DFT results

With learned potential, on a structure that it relaxed and DFT didn't, we obtain for a (10-1)-oriented dibarium ferrite surface in C2, No. 5 an adsorption energy of H by a learned potential, which relaxed the structure of -0.86 eV, an adsorption energy of O by a learned potential, which relaxed the structure of 1.98 eV, an adsorption energy of OH by a learned potential, which relaxed the structure of 0.34 eV and an adsorption energy of OOH by a learned potential, which relaxed the structure of 3.75 eV.
Calculations on a (0001)-oriented TmPtZn4 surface in P6_3/mmc, No. 194 with PET-MAD, on a structure that it relaxed and DFT didn't yield an adsorption energy of H by a learned potential, which relaxed the structure of -0.59 eV, an adsorption energy of CO by a learned potential, which relaxed the structure of -0.91 eV and an adsorption energy of H less that of CO by a learned potential, which relaxed the structure of 0.32 eV.